Computed values

NbN(110)/Mo(110) interface / r2SCAN+rVV10 / work of separation 4.25 J/m² / work of adhesion (at most twice the metal's surface energy) 4.25 J/m² / contact angle 74.9 degrees / spacing 1.90 Å
MnTl/a-Al2O3 gate stack / r2SCAN (remark: a learned potential made the glass) / work function of the parted electrode 3.64 eV / unrelaxed work of separation 0.346 J/m²
R-3m SmSI(0001) on P42/mnm NiF2(100) / r2SCAN+rVV10 with HSE06 band edges (remark: 4f levels left out) / valence offset (film less substrate) 2.70 eV / conduction offset (film less substrate) -0.117 eV
Pmmn Ag3Sn(001) on Cm ScAl3N4(010) [wurtzite (11-20)] / r2SCAN+rVV10 with HSE06 band edges (remark: this method failed a lab check: a barrier's change between two metals on one substrate) / electron barrier 2.43 eV / hole barrier 2.61 eV
hexagonal NbN(10-10)/fcc Cu(111) stack, fit 4 / r2SCAN+rVV10 / work of separation 2.30 J/m² / shortest distance across 1.97 Å / contact potential 0.477 eV
cubic SrTe(100)/rhombohedral Ba2NF(0001) interface / r2SCAN+rVV10 with HSE06 band edges / valence offset (film less substrate) -0.943 eV / conduction offset (film less substrate) -0.584 eV
Ge(100) covered by Ni3Ge / r2SCAN with HSE06 band edges / electron barrier 0.731 eV / hole barrier -0.0788 eV
Al0.375Ga0.625As0.5625P0.4375/Al0.1875Ga0.8125As0.125P0.875 heterojunction, coherently strained to (001)-oriented GaAs / HSE06 with spin–orbit coupling / electron barrier from the first layer into the second -0.174 eV / hole barrier from the first layer into the second 0.00646 eV / calculated first layer's gap 1.86 eV / calculated second layer's gap 1.69 eV
monolayer PtS2 stacked on monolayer SnSe2 / r2SCAN+rVV10 with HSE06 band edges (remark: this method failed a lab check: barrier for holes) / hole barrier from the lower sheet into the upper 0.364 eV
I4/mmm Sr3Ti2O7(001) on Pm-3m SrTiO3(100), fit 2 / r2SCAN+rVV10 with HSE06 band edges / valence offset (film less substrate) -0.137 eV / conduction offset (film less substrate) -0.0199 eV
hexagonal SrPd5(10-10)/defect chalcopyrite ZnAl2Se4(100) / r2SCAN+rVV10 with HSE06 band edges (remark: this method failed a lab check: a barrier's change between two metals on one substrate) / electron barrier 1.76 eV / hole barrier 1.47 eV
Ruddlesden-Popper Ca3Ti2O7(100)/stannite Ag2ZnSnS4(001) stack / r2SCAN+rVV10 / work of separation 0.822 J/m² / shortest distance across 2.15 Å / interface dipole -1.36 eV
chalcopyrite CaGeN2(110)/tetragonal Ga2AsP(100) [zincblende (110)] interface, fit 2 / r2SCAN+rVV10 with HSE06 band edges / valence offset (film less substrate) -1.19 eV / conduction offset (film less substrate) 1.06 eV
spinel MgSc2S4(100)/tetragonal ZnGa2S4(100) stack / r2SCAN+rVV10 / work of separation 1.53 J/m² / shortest distance across 2.22 Å / interface dipole 0.166 eV
hexagonal CdS(10-10)/InSe(0001) (P-6m2) interface / r2SCAN+rVV10 with HSE06 band edges / valence offset (film less substrate) -0.439 eV / conduction offset (film less substrate) 0.651 eV
NaxAg1−xNbO3 (x = 0.5)/KNbO3 heterojunction, coherently strained to (001)-oriented SrTiO3 / a dielectric-dependent hybrid with spin–orbit coupling / hole barrier from the first layer into the second 0.725 eV / calculated first layer's gap 2.49 eV / calculated second layer's gap 2.98 eV